Calculated properties

When Zn19Hf11Zr8TaN40 (Cm) is calculated with r²SCAN, the formation enthalpy is -1.12 eV atom⁻¹. We ran HSE06+D3 on Ag2HgGeSe3S (Cm) and found that its formation enthalpy is -0.25 eV atom⁻¹. When Sr3LuHfO5N (Cc) is calculated with r²SCAN, the formation enthalpy is -3.00 eV atom⁻¹. We ran r²SCAN on Nd<sub>4</sub>Si<sub>2</sub>O<sub>7</sub>S<sub>3</sub> (I4<sub>1</sub>/amd) and found that its formation enthalpy is -3.16 eV atom⁻¹. We ran r2SCAN+rVV10 on Be<sub>4</sub>HgS<sub>5</sub> (I-4) and found that its formation enthalpy is -0.99 eV atom⁻¹. When Ti5Fe2Ru8Sn2Si3 (R-3m) is calculated with r2SCAN+rVV10, the formation enthalpy is -0.73 eV atom⁻¹. We ran HSE on CaZr(SO4)F4 (I-4) and found that its formation enthalpy is -2.97 eV atom⁻¹. We ran r²SCAN on Fe2Ga5N7 (Imm2) and found that its formation enthalpy is -0.45 eV atom⁻¹. We ran HSE on TaHfLuO<sub>6</sub> (P2<sub>1</sub>2<sub>1</sub>2<sub>1</sub>) and found that its formation enthalpy is -3.42 eV atom⁻¹. When Li3MnScTiO6 (C2) is calculated with r2SCAN+U, the formation enthalpy is -2.83 eV atom⁻¹. We ran HSE06+D3 on SnIn<sub>2</sub>CdAs<sub>4</sub> (I-42m) and found that its formation enthalpy is -0.21 eV atom⁻¹. We ran r²SCAN on SnIrCo<sub>4</sub>Sc<sub>12</sub> (Immm) and found that its formation enthalpy is -0.40 eV atom⁻¹. We ran r²SCAN on Ac<sub>2</sub>AsSe (Fd-3m) and found that its formation enthalpy is -2.03 eV atom⁻¹. We ran r²SCAN on Zr<sub>3</sub>N<sub>4</sub> (zirconium(IV) nitride) (Pnma) and found that its formation enthalpy is -1.74 eV atom⁻¹. When FeCo<sub>4</sub>La<sub>2</sub>Sr<sub>3</sub>O<sub>15</sub> (R3m) is calculated with r²SCAN, the formation enthalpy is -2.27 eV atom⁻¹. We ran r2SCAN+rVV10 on InNa<sub>5</sub>Te<sub>3</sub> (Pnma) and found that its formation enthalpy is -0.90 eV atom⁻¹.